r2SCAN+rVV10 predicts that Ta6GdCl18 in #148 has a band centre from the valence band top (filled shells, Cl 3p) of -4.68 eV.